Computed values

Calculations on BeCsBrCl2 in Cc, No. 9 (+2.4% uniaxial deformation along [100]) with DFT (r2SCAN) yield a volume per atom of 32 Å^3/atom.
Calculations on LiCsSe in P4/nmm, No. 129 with DFT (r2SCAN) yield a density of 4.161 g/cm³, a mean NN distance of 2.989 Å, an a-axis length of 4.680 Å, a lattice constant c of 7.972 Å and a mean distance between the cesium site and the 9 closest atoms of 3.632 Å.
With hybrid DFT (HSE06), we obtain for Ru6Ge2Si in P-6, No. 174 a theoretical band-gap energy of 0.0 eV.
With AM05, we obtain for InPdIrHf in F-43m, No. 216 a theoretical band-gap energy of 0.0 eV.
With OFR2, we obtain for Zr3SiC in Pm-3m, No. 221 a theoretical band-gap energy of 0.0 eV.
With DFT (PBEsol), we obtain for GaAl2MoSc2 in C2/m, No. 12 (+1.8% shear deformation between [010] and [100]) an average DOS within approximately ±0.2 eV of the Fermi level of 0.772 states/eV per atom, an energy difference ΔE with respect to the unstrained lattice of 1.482 meV per atom and a shearing stress (τ) of 1.512 GPa.
With Tersoff (force field), we obtain for GeSi2 in I4_1/amd, No. 141 (-2% uniaxial deformation along [100]) a volume per atom of 21 Å^3/atom.
Calculations on Sn2Pd in Fm-3m, No. 225 with MS0 yield an average DOS within approximately ±0.2 eV of the Fermi level of 0.346 states/eV per atom and an average vF of 10.01 10⁵ m/s.